Computed values

When a Cl atom (bonded to 3 Cu of the surface) of reacted SiMeCl3 (split into CH3Cl2Si (on Cu) and Cl (on Cu)) on adsorbate-free Cu(111) (adsorbed at an areal density of 1.14/nm²) is calculated with r2SCAN+rVV10 (remark: other products may be lower), the shortest Cl(adsorbate)–Cu(surface) bond length is 2.36 Å, the longest Cl–Cu bond length to the surface is 2.39 Å and the vertical distance above the highest heavy atom of the adsorbate-free surface is 1.9 Å.